Computed values

Calculations on the gas-phase dissociative electron attachment e⁻ + ZnMe(hmds) → ZnMe + hmds⁻ (hmds: bis(trimethylsilyl)amido) with PBE0-D3(BJ)//ωB97X-D3(BJ) (remark: not checked against measurements) yield a thermochemical threshold energy at 0 K of 1.48 eV.
With r2SCAN-D4//ωB97X-D3(BJ), we obtain for the gas-phase ion-pair dissociation e⁻ + CuHCl → CuCl⁺ + H⁻ + e⁻ (remark: not checked against measurements) a thermochemical threshold energy at 0 K of 10.86 eV.
Calculations on gas-phase negative ion formation via e⁻ + WCl3 → WCl2 + Cl⁻ with PBE0-D3(BJ)//ωB97X-D3(BJ) (remark: not checked against measurements; a ground state's spin is unsure) yield a thermochemical threshold energy at 0 K of 0.92 eV.
Calculations on the gas-phase dissociative electron attachment e⁻ + Pd(allyl)H → Pd(allyl) + H⁻ with ωB97M-V//ωB97X-D3(BJ) (remark: not checked against measurements) yield a thermochemical threshold energy at 0 K of 1.91 eV.
Calculations on the gas-phase dissociative ionization e⁻ + SnHEt → SnH⁺ + C2H5 + 2 e⁻ with CCSD(T)//ωB97X-D3(BJ) (remark: not checked against measurements) yield a thermochemical threshold energy at 0 K of 9.44 eV.
Calculations on the gas-phase dissociative electron attachment e⁻ + GeCl2(OtBu) → GeCl(OtBu)⁻ + Cl with PBE0-D3(BJ)//ωB97X-D3(BJ) (remark: not checked against measurements) yield a thermochemical threshold energy at 0 K of 1.14 eV.
Calculations on the polar dissociation of an isolated Si(SiH3)Cl2 molecule to SiCl2⁻ and SiH3⁺ by electron impact with PBE0-D3(BJ)//ωB97X-D3(BJ) (remark: not checked against measurements) yield a thermochemical threshold energy at 0 K of 8.62 eV.
With ωB97M-V//ωB97X-D3(BJ), we obtain for the gas-phase dissociative electron attachment e⁻ + ZnCl(NEtMe) → ZnCl⁻ + NEtMe (remark: not checked against measurements) a thermochemical threshold energy at 0 K of 0.72 eV.
With ωB97M-V//ωB97X-D3(BJ), we obtain for the gas-phase ion-pair formation e⁻ + AuMe(CO) → AuMe⁻ + CO⁺ + e⁻ (remark: not checked against measurements) a thermochemical threshold energy at 0 K of 15.07 eV.
With ωB97M-V//ωB97X-D3(BJ), we obtain for dissociative electron attachment to gas-phase SnH(SiH3) forming SiH3⁻ and SnH (remark: not checked against measurements) a thermochemical threshold energy at 0 K of 0.74 eV.
Calculations on the gas-phase dissociative ionization e⁻ + RhCp(PMe3) → Rh(PMe3)⁺ + Cp + 2 e⁻ with PBE0-D3(BJ)//ωB97X-D3(BJ) (remark: not checked against measurements; a ground state's spin is unsure) yield a thermochemical threshold energy at 0 K of 8.95 eV.
With PBE0-D3(BJ)//ωB97X-D3(BJ), we obtain for the gas-phase ion-pair formation e⁻ + Ga(tBu)2 → Ga(tBu)⁺ + tBu⁻ + e⁻ (remark: not checked against measurements) a thermochemical threshold energy at 0 K of 7.85 eV.
Calculations on gas-phase negative ion formation via e⁻ + GeHI → GeH + I⁻ with B2GP-PLYP-D3(BJ)//ωB97X-D3(BJ) (remark: not checked against measurements) yield a thermochemical threshold energy at 0 K of -0.08 eV.
Calculations on electron ionization of gaseous Ni(CO)(N2) with neutral loss of Ni(N2) to leave CO⁺ and 2 free electrons with CCSD(T)//ωB97X-D3(BJ) (remark: not checked against measurements; some of this molecule's thresholds have a large triples correction) yield a thermochemical threshold energy at 0 K of 16.24 eV.
With r2SCAN-D4//ωB97X-D3(BJ), we obtain for the gas-phase dissociative ionization e⁻ + Al(nPr)Cl → Al(nPr)⁺ + Cl + 2 e⁻ (remark: not checked against measurements) a thermochemical threshold energy at 0 K of 11.13 eV.
Calculations on the reaction PF2Br(g) + e⁻ → PFBr⁺(g) + F(g) + 2e⁻ with CCSD(T)//ωB97X-D3(BJ) (remark: not checked against measurements) yield a thermochemical threshold energy at 0 K of 13.82 eV.
Calculations on the gas-phase ion-pair dissociation e⁻ + ZrH2F2 → ZrH2F⁺ + F⁻ + e⁻ with CCSD(T)//ωB97X-D3(BJ) (remark: not checked against measurements) yield a thermochemical threshold energy at 0 K of 11.15 eV.
Calculations on the gas-phase dissociative ionization e⁻ + AlHEt → AlEt + H⁺ + 2 e⁻ with B2GP-PLYP-D3(BJ)//ωB97X-D3(BJ) (remark: not checked against measurements) yield a thermochemical threshold energy at 0 K of 15.56 eV.
With CCSD(T)//ωB97X-D3(BJ), we obtain for the reaction SbI2(g) + e⁻ → SbI⁺(g) + I(g) + 2e⁻ (remark: not checked against measurements) a thermochemical threshold energy at 0 K of 9.89 eV.
With B2GP-PLYP-D3(BJ)//ωB97X-D3(BJ), we obtain for the gas-phase dissociative ionization e⁻ + AlCp → Al + Cp⁺ + 2 e⁻ (remark: not checked against measurements) a thermochemical threshold energy at 0 K of 12.19 eV.
With ωB97M-V//ωB97X-D3(BJ), we obtain for the gas-phase dissociative ionization e⁻ + MgH(OMe) → Mg(OMe) + H⁺ + 2 e⁻ (remark: not checked against measurements) a thermochemical threshold energy at 0 K of 16.54 eV.
Calculations on the gas-phase dissociative electron attachment e⁻ + Sb(OMe)3 → Sb(OMe)2⁻ + OCH3 with B2GP-PLYP-D3(BJ)//ωB97X-D3(BJ) (remark: not checked against measurements) yield a thermochemical threshold energy at 0 K of 2.13 eV.
Calculations on the gas-phase dissociative electron attachment e⁻ + SiCl2(NEtMe) → SiCl2 + NEtMe⁻ with r2SCAN-D4//ωB97X-D3(BJ) (remark: not checked against measurements) yield a thermochemical threshold energy at 0 K of 1.81 eV.
With CCSD(T)//ωB97X-D3(BJ), we obtain for the gas-phase dissociative electron attachment e⁻ + Si(SiH3)Cl → Si(SiH3) + Cl⁻ (remark: not checked against measurements) a thermochemical threshold energy at 0 K of 0.74 eV.
Calculations on the gas-phase dissociative ionization e⁻ + SiH2Et → SiHEt⁺ + H + 2 e⁻ with PBE0-D3(BJ)//ωB97X-D3(BJ) (remark: not checked against measurements) yield a thermochemical threshold energy at 0 K of 10.81 eV.
With r2SCAN-D4//ωB97X-D3(BJ), we obtain for the gas-phase dissociative ionization e⁻ + WCl5(PMe3) → WCl5 + PMe3⁺ + 2 e⁻ (remark: not checked against measurements) a thermochemical threshold energy at 0 K of 9.03 eV.
With PBE0-D3(BJ)//ωB97X-D3(BJ), we obtain for the gas-phase dissociative ionization e⁻ + InMe(OH)2 → In(OH)2⁺ + CH3 + 2 e⁻ (remark: not checked against measurements) a thermochemical threshold energy at 0 K of 10.26 eV.
Calculations on dissociative ionization of gaseous V(SH) to V + SH⁺ + 2 e⁻ by electron impact with B2GP-PLYP-D3(BJ)//ωB97X-D3(BJ) (remark: not checked against measurements; a ground state's spin is unsure) yield a thermochemical threshold energy at 0 K of 13.27 eV.
Calculations on the reaction IrF2Cl(g) + e⁻ → IrF2⁺(g) + Cl(g) + 2e⁻ with ωB97M-V//ωB97X-D3(BJ) (remark: not checked against measurements) yield a thermochemical threshold energy at 0 K of 13.10 eV.
Calculations on gas-phase negative ion formation via e⁻ + CFCl2 → CFCl + Cl⁻ with CCSD(T)//ωB97X-D3(BJ) (remark: not checked against measurements) yield a thermochemical threshold energy at 0 K of -1.10 eV.
Calculations on the gas-phase dissociative electron attachment e⁻ + GaH2(OSiMe3) → GaH2 + OSiMe3⁻ with CCSD(T)//ωB97X-D3(BJ) (remark: not checked against measurements) yield a thermochemical threshold energy at 0 K of 1.87 eV.
Calculations on the reaction RhCl4(g) + e⁻ → RhCl3⁺(g) + Cl(g) + 2e⁻ with r2SCAN-D4//ωB97X-D3(BJ) (remark: not checked against measurements; a ground state's spin is unsure) yield a thermochemical threshold energy at 0 K of 11.81 eV.